| Crystal | Symmetry | Case | Method | Result |
|---|---|---|---|---|
| BaNi5Ge3 | Cmcm | - | a learned potential, harmonic, on a structure that the potential relaxed and DFT didn't | MLIP-predicted lowest ω<sub>opt</sub>(Γ) (< 0 if imaginary) 51 cm⁻¹; highest zone-centre mode wavenumber from an ML force field neglecting LO/TO splitting 299 cm⁻¹; lowest cell-doubling zone-boundary phonon frequency (MLIP, imaginary modes shown as negative) 28 cm⁻¹; frequency of the most unstable phonon mode with a machine-learned interatomic potential (negative, or 0 if all modes are stable) 0 cm⁻¹; highest phonon frequency from a machine-learned interatomic potential 319 cm⁻¹; MLIP-predicted mean phonon wavenumber 175 cm⁻¹ |
| NaPdF<sub>3</sub> | P-1, no. 2 | - | r2SCAN | bulk elastic modulus 51 GPa |
| AgAl3As2Te2 | P-4m2 | - | r2SCAN | κ<sub>L</sub> along a at room temperature (BTE, r2SCAN) 3.78 W/mK; b-axis lattice thermal conductivity at room temperature from the Boltzmann transport equation with r2SCAN 3.78 W/mK; κ<sub>L</sub> along c at room temperature (r2SCAN-BTE) 1.24 W/mK; thermal-conductivity-weighted median phonon mean free path at room temperature from r2SCAN BTE calculations 16.3 nm; r2SCAN-BTE orientationally averaged lattice thermal conductivity at room temperature in the isotopically pure limit 2.95 W/mK; four-phonon (4ph) share of scattering among the phonons responsible for heat transport at room temperature from the Peierls–Boltzmann equation in r2SCAN 20.0 % |
| Ca<sub>2</sub>SnSe<sub>4</sub> | Cmmm, no. 65 | - | r2SCAN+rVV10 | bulk elastic modulus 40 GPa |
| Y<sub>2</sub>In<sub>3</sub> | Fdd2, no. 43 | - | anisotropic Eliashberg theory in r2SCAN | anisotropic Migdal–Eliashberg critical temperature T<sub>c</sub> (r²SCAN, SOC-corrected where applicable) 0.4 K |
| Ge<sub>5</sub>Te<sub>6</sub> | C2/m, no. 12 | - | r2SCAN with spin-orbit coupling | signed inversion gap at the r2SCAN level (positive if normal, negative if inverted) 0.07 eV |
| RbIn<sub>2</sub>As<sub>2</sub> | P6<sub>3</sub>/mmc, no. 194 | spin-orbit: if heavy | r2SCAN | 300 K resistivity of 8-nm-wide square nanowires from r2SCAN, corrected for spin-orbit interaction where applicable 86.4 μΩ cm |
| Ca<sub>2</sub>SF<sub>2</sub> | P-3m1, no. 164 | - | HSE06 | κ<sub>L</sub> along the highest-κ<sub>L</sub> direction (BTE, HSE06, 300 K) 6.06 W/mK |